Calculations on Ga4AsN3 (P-43m, #215) with RPBE yield a mixing enthalpy with respect to F-43m GaN and F-43m GaAs of 282 meV/atom.